Simulation summary

| Crystal | Space group | Case | Method | Remark | Result |
|---|---|---|---|---|---|
| bare Mo(110) | - | Cl atom (bonded to 3 Mo of the surface; one of 4 alike) of reacted MoCl5 (split into ClMo (on Mo) and 4 × Cl (on Mo)), coverage 0.89 per nm² | r²SCAN on r²SCAN+rVV10 geometries | other products may be lower | ground-state QTAIM charge of Cl -0.61 e; Bader atomic charge q(Cl) in the core-hole final state, hole charge counted -0.10 e; screening electrons gained by the adsorbate with the core hole (Bader count, which overstates charge transfer) 0.60 |
| TiN(111), with a full layer of O in the places of the next N, and H on one O in three | - | C atom (bonded to 3 H and C; one of 3 alike) of intact adsorbed GaEt3, coverage 1.08 per nm² | r²SCAN ΔSCF on r²SCAN+rVV10 geometries | not checked against measurements; an idealized termination | initial-state part of the C 1s shift (relative to C bonded to 3 H and C in gaseous GaEt3, after adding the adsorbate-free surface's work function) -0.59 eV |
| Ru(PF3)2 adsorbed on Ru/Si-terminated CsCl-type RuSi(110) | - | - | optB88-vdW//rev-vdW-DF2 | the same calculation in rev-vdW-DF2 missed its lab check | formation energy ΔE_f with respect to solid ruthenium and gaseous HF, PH3 and H2 -4.85 eV |
| neutral Sc atom interacting with a neutral Se atom in vacuum | - | pair energy minus the sum of the isolated-atom energies, lowest state found | scalar-relativistic r²SCAN | not checked against measurements | pair interaction energy at an interatomic distance of 1.2 Å 48.56 eV; pair interaction energy at an interatomic distance of 1.3 Å 31.53 eV; pair interaction energy at an interatomic distance of 1.4 Å 20.36 eV; pair interaction energy at an interatomic distance of 1.5 Å 11.90 eV; pair interaction energy at an interatomic distance of 1.6 Å 5.991 eV; pair interaction energy at an interatomic distance of 1.8 Å -0.859 eV |
| InGaZnO4 (amorphous, quench rate = 3 K/ps) | - | O atom (bonded to 3 Ga and 1 Zn; 3.68 Å from the defect) at interstitial H (charge +1; as a hydroxyl; nearest metals Ga at 2.3 Å, Ga at 2.4 Å, In at 2.6 Å, Ga at 3.0 Å and Ga at 3.0 Å) | LAK on r²SCAN geometries | such values missed their lab check; a learned potential made the glass | ¹⁷O QCC (C_Q) -3.31 MHz |
| gas-phase dissociative ionization e⁻ + ZnMe(OSiMe3) → ZnMe⁺ + OSiMe3 + 2 e⁻ | - | - | B2GP-PLYP-D3(BJ)//ωB97X-D3(BJ) | not checked against measurements | 0 K thermochemical threshold energy 11.93 eV |
| Si:Te (Fd-3m, 3.12 at.% substitutional, N_Te = 1.5×10²¹ cm⁻³) | - | non-SOC calculation, ordered array of neutral impurities, host at its undoped r2SCAN lattice constants | DFT (r2SCAN) | the same calculation in HSE06 missed its lab check | Fermi level position with respect to the valence band edge (E_F − E_v) 1.175 eV |
| bulk CaO | Fm-3m | etch reaction CaO(s) + 2 H(Me2amd)(g) → Ca(Me2amd)2(g) + H2O(g) (Me2amd = N,N'-dimethylacetamidinate) | rev-vdW-DF2//r²SCAN+rVV10 | only r2SCAN+rVV10 has a lab check's verdict | ΔE_rxn per atom removed (overall reaction) 1.93 eV |